Task: estimate the HSEsol result for BaAgAs (P63/mmc, hexagonal).
Answer: theoretical minimum direct band gap 0.67 eV, density ρ 6.60 g cm⁻³ and E_hull (compound itself excluded from the hull) -100 meV per atom

Task: estimate the r2SCAN+U result for brannerite CeTi2O6.
Answer: theoretical minimum direct band gap 2.41 eV
When it is measured, the band gap is 2.7 eV.

Task: estimate the DFT-HSE06 result for LiBi3O4Cl2 (Amm2).
Answer: theoretical minimum direct band gap 3.97 eV

Q: What does DFT-HSE06 give for CsAuAs (Cmce, orthorhombic)?
A: The theoretical minimum direct band gap is 1.86 eV.

Q: What does r2SCAN+rVV10 give for SiAsO3F (Pnma)?
A: The theoretical minimum direct band gap is 5.18 eV.

Q: What does DFT-HSE06 give for Tl2PbHfSe4 (C2/c, monoclinic)?
A: The theoretical minimum direct band gap is 2.08 eV.

Q: What does DFT-r2SCAN give for TlFe2Se2 (Cmcm, orthorhombic)?
A: The theoretical minimum direct band gap is 0.27 eV.

Q: What does r2SCAN+U give for Cs3CoFeO5 (Ama2)?
A: The theoretical minimum direct band gap is 1.41 eV.

Task: estimate the DFT-HSE06 result for BiTeF (P63mc, hexagonal).
Answer: theoretical minimum direct band gap 1.92 eV

Task: estimate the DFT-PBEsol result for FrRbHfF6 (Cm, monoclinic).
Answer: theoretical minimum direct band gap 6.80 eV

Q: What does DFT-HSE06 give for Cs3VO(CO3)(O2)2 (Cm, monoclinic)?
A: The theoretical minimum direct band gap is 4.23 eV.

Task: estimate the DFT-HSE06 result for KNaV2O6 (C2/c, monoclinic).
Answer: theoretical minimum direct band gap 4.87 eV